Task: estimate the DFT (LDA) result for wurtzite AlN co-doped with 25% Mg and 25% Hf on the cation sublattice, with the dopants forming complete columns along the c axis (stress-free, Al24Mg12Hf12N48 cell, uniform polarization reversal through the layered hexagonal structure) (remark: the same calculation in r2SCAN+rVV10 missed its lab check; real films switch at far lower fields).
Answer: Ec,int from the path's maximum slope, forward direction 6.1 MV/cm and homogeneous-switching coercive field from the path's steepest slope, backward 6.2 MV/cm

Q: What does DD-PBE0 on HSE06 geometries give for W replacing Ge (WGe) in tetragonal germanium dioxide (charge +1, spin 1/2, about D2h symmetry, nucleus: O with 3 Ge at 1.87 to 1.92 Å, 3.46 Å from the atom with the most spin, mean of 4 alike)?
A: The isotropic ¹⁷O hyperfine constant A_iso is -5.81 MHz, the ¹⁷O anisotropic hfi parameter (A∥ − a)/2 is -1.02 MHz, the ¹⁷O quadrupolar coupling constant CQ is 8.12 MHz and the Voronoi spin population of the atom is 0.006 electrons.

Task: estimate the RPBE//r²SCAN+rVV10 result for the reaction Ga(OCH3)3* → Ga(OCH3)3(g) at the added Ga atom (originally bonded to 6 F) on GaF3(01-12) with one added GaF3 unit (2.01 nm² cell) (remark: not checked against measurements).
Answer: desorption energy of the volatile etch product 1.66 eV

Q: What does PBEsol ΔSCF on r²SCAN geometries give for the Ca-Si pair (CaY–SiY) in bixbyite yttrium oxide (charge 0, on the Y site with 6 O at 2.25 to 2.33 Å, atom: Ca with 6 O at 2.26 to 2.78 Å, part of the defect) (remark: such values missed their lab check, which had only other elements)?
A: The Ca 2p binding energy minus that of calcium substituting for yttrium in charge state -1 is 0.49 eV.

Q: What does r²SCAN molecular dynamics give for one impact of a neutral 35 eV Ar atom on bare Ru(0001) surface (incident along the normal, aimed at a point 0.1 Å from the highest Ru atom, on a line that passes 0.10 Å from Ru at the top and 1.48 Å from Ru 2.0 Å below the top, slab at 0 K, depths below the host's highest atom, negative above it) (remark: one trajectory, not a mean)?
A: The nearest-neighbor distance dNN of the projectile at 1 fs is 4.12 Å, the nearest-neighbor distance dNN of the projectile at 6 fs is 3.47 Å, the nearest-neighbor distance dNN of the projectile at 11 fs is 2.82 Å, the nearest-neighbor distance dNN of the projectile at 16 fs is 2.17 Å, the nearest-neighbor distance dNN of the projectile at 21.4 fs is 1.55 Å and the nearest-neighbor distance dNN of the projectile at 25.1 fs is 1.40 Å.

Q: What does r²SCAN on r²SCAN+rVV10 geometries give for a C atom (in a molecule with no bond to the surface; bonded to 2 H, N and C; one of 4 alike) of intact adsorbed Hf(NEtMe)4 on β-Si3N4(0001) surface with 6.0 NH2 and 6.0 NH groups per nm² (coverage 0.67 per nm²)?
A: The initial-state Bader charge of C (no core hole) is 0.42 e, the final-state partial charge on C from Bader analysis, including the charge of the core hole is -0.72 e, the ΔN_Bader of the adsorbate (core-hole state minus ground state, overestimates charge transfer) is 0.06 and the range of initial-state C 1s core-level shifts among like atoms (max − min) is 0.14 eV.

Q: What does LAK on r²SCAN geometries give for an In atom (bonded to 5 O at 2.03 to 2.32 Å) (the lower in coupling of 2 such) in amorphous ternary oxide containing indium and gallium in a mole ratio of 1 to 1 (defect-free, quenched sample 7) (remark: such values missed their lab check, which had only other elements; a learned potential made the glass)?
A: The ¹¹⁵In nuclear quadrupole coupling constant (C_Q) is -130 MHz.

Task: estimate the DFT-r2SCAN result for an O atom (bonded to 2 Ga and 1 Zn; 3.09 Å from the defect) at an O vacancy (charge +2; the missing O was bonded to 2 Ga and 1 Zn; nearest metals Ga at 2.3 Å, Zn at 2.3 Å, Ga at 2.4 Å, Ga at 3.1 Å and Ga at 3.4 Å) in amorphous ternary oxide containing gallium and zinc in a mole ratio of 2 to 1 (remark: not checked against measurements; a learned potential made the glass; without the cell's charged background, about 0.2 eV higher per unit of positive charge; with the core hole its sign may differ).
Answer: O 1s binding energy shift without final-state effects, relative to the O average in the defect-free film 0.07 eV and O 1s binding energy shift in the initial-state approximation, relative to the same atom without the defect -0.25 eV

Task: estimate the DFT-r2SCAN result for an H atom (neighbours Ga at 1.69 Å (which has 3 O), Ga at 1.78 Å (4 O), Ga at 2.10 Å (3 O); nearest O at 2.46 and 2.48 Å) at an O vacancy holding one H (charge 0; as H on metal; the missing O was bonded to 3 Ga; nearest metals Ga at 1.6 Å, Ga at 1.7 Å, Ga at 2.3 Å, Ga at 3.3 Å and Ga at 3.4 Å) in amorphous ternary oxide containing gallium and zinc in a mole ratio of 5 to 1 (remark: a learned potential made the glass; this form is never the stable one in HSE06).
Answer: s-orbital spin population in the atom's PAW sphere 0.069 electrons

Q: What does r²SCAN on PBEsol geometries give for randomly placed Ag atoms on Rh sites in Rh (Fm-3m) (5.8 per 100 lattice sites)?
A: The N(EF) is 1.2 states/(eV atom).

Q: What does PBEsol on HSE06 geometries give for the Ca-Zr pair (CaHf–ZrHf) in monoclinic hafnium oxide (P21/c) (charge -1, spin 1/2, about C1 symmetry, nucleus: Hf with 7 O at 2.03 to 2.27 Å, 3.99 Å from the atom with the most spin) (remark: this charge is never the stable one)?
A: The Voronoi spin population of the atom is 0.007 electrons.

Q: What does HSE06 on r²SCAN+rVV10 geometries give for the polar o-phase of ZrO2 (Pca2₁) ((011) film at +1% biaxial strain) (remark: not checked against measurements)?
A: The computed electronic band gap is 5.49 eV.